DFT results

Q: What does PBEsol ΔSCF on r2SCAN+rVV10 geometries give for a Hf atom (in C3H9HfO3; bonded to 3 O, and to Si of the surface) of the adsorbed product of the step Si-H* + Hf(OMe)4 → Si-Hf(OMe)3* + MeOH on hydrogen-passivated Si(100)-2×1 surface with a single H on every dimer atom (coverage 0.85 × 10¹⁴ cm⁻²) (remark: not checked against measurements; the product may have lower forms; less sure, as electrons probably drifted into a level that the hole pulls down; less sure for a transition metal in a compound)?
A: The core-level Hf 4f7/2 binding-energy shift (relative to Hf bonded to 4 O in gaseous Hf(OMe)4) is -0.65 eV.

Q: What does PBEsol ΔSCF on r2SCAN+rVV10 geometries give for a Hf atom (bonded to 4 Cl, and to 3 N of the surface) of intact adsorbed HfCl4 on NH2-terminated AlN(0001) with NH3 replacing NH2 on one in four of the top Al atoms (coverage 1.00 × 10¹⁴ cm⁻²) (remark: not checked against measurements; the slab has an unscreened polarization field; less sure for a transition metal in a compound)?
A: The shift in Hf 4f7/2 core ionisation energy relative to hafnium attached to 4 Cl in HfCl4 gas is -3.84 eV.

Q: What does HSE06 ΔSCF on r2SCAN+rVV10 geometries give for a surface Hf atom (bonded to 6 O, and to O of the adsorbate; 3.3 Å below the adsorbate-free surface's top heavy atom) beside intact adsorbed CF3COOH on amorphous HfO2 surface with OH at an areal density of 6.7 nm⁻² (coverage 0.84 × 10¹⁴ cm⁻²) (remark: its lab check passed, but had no case like this; one small patch, and a learned potential made the glass; at best metastable, as a reacted form is lower; a bond of the surface opens; less sure for a transition metal in a compound)?
A: The Hf 4f7/2 binding energy shift relative to the substrate peak is 0.19 eV.

Task: estimate the HSE06 ΔSCF on r2SCAN+rVV10 geometries result for a Hf atom (in Cl2HHf; bonded to H and 2 Cl, and to 2 O of the surface) of the adsorbed product of the step O-HfCl3* + H2 → O-HfHCl2* + HCl (earlier: HfCl4 binds at O-H and loses Cl as HCl) on α-cristobalite SiO2(101) with 4.9 Q³ silanols/nm² (coverage 0.61 × 10¹⁴ cm⁻²) (remark: not checked against measurements; the product may have lower forms; less sure for a transition metal in a compound).
Answer: shift in Hf 4f7/2 core ionisation energy relative to hafnium attached to 4 Cl in HfCl4 gas -1.51 eV

Task: estimate the HSE06 ΔSCF on r2SCAN+rVV10 geometries result for a Hf atom (in ClHf; bonded to Cl, and to 3 O of the surface) of the adsorbed product of the step O-H* + (O)2HfCl2* → (O)3HfCl* + HCl (earlier: HfCl4 binds at O-H and loses Cl as HCl, then the grafted group loses Cl as HCl to another O-H) on hydroxylated alpha-phase Al2O3 (0001) with 15.3 × 10¹⁴ bridging OH groups per cm² (coverage 0.73 × 10¹⁴ cm⁻²) (remark: not checked against measurements; the product may have lower forms; less sure for a transition metal in a compound).
Answer: shift in Hf 4f7/2 core ionisation energy relative to hafnium attached to 4 Cl in HfCl4 gas -4.11 eV

Q: What does RPBE ΔSCF on r2SCAN+rVV10 geometries give for a Hf atom (bonded to 4 Br, and to W of the surface) of intact adsorbed HfBr4 on bare W(110) (coverage 0.88 per nm²) (remark: not checked against measurements; at best metastable, as a reacted form is lower; less sure for a transition metal in a compound)?
A: The shift in Hf 4f7/2 core ionisation energy (binding energy plus adsorbate-free surface work function) relative to hafnium attached to 4 Br in HfBr4 gas is -3.57 eV.

Q: What does r2SCAN ΔSCF on r2SCAN+rVV10 geometries give for a Hf atom (bonded to 4 I, and to 2 N of the surface) of intact adsorbed HfI4 on amorphous Si3N4 with 4.3 NH2 and 4.3 NH per nm² (coverage 0.86 per nm²) (remark: not checked against measurements; one small patch, and a learned potential made the glass; the surface is metastable, as it has a lower form; at best metastable, as a reacted form is lower; less sure, as electrons probably drifted into a level that the hole pulls down; less sure for a transition metal in a compound)?
A: The shift in Hf 4f7/2 core ionisation energy relative to hafnium attached to 4 I in HfI4 gas is -2.41 eV and the screening term in ΔE_B(Hf 4f7/2) relative to Hf bound to 4 I in HfI4(g) is -0.99 eV.